Calculated properties

the gas-phase protolysis Ni(CH2CHCH2)Cp + (CH3)3CNH2 → Ni((CH3)3CNH)Cp + CH3CHCH2 was studied in ωB97X-D3(BJ), where its d(Ni-C) for the reacting bond of reactant 1 equals 1.94 angstrom, its Mayer bond index for the Ni-C bond that reacts in the first reactant equals 1.96, its first reactant's Hirshfeld charge on nickel equals 0.10 e, its length of the reacting H–N bond in the second reactant equals 1.02 angstrom and its second-reactant Mayer bond order for the H–N bond that undergoes reaction equals 0.99.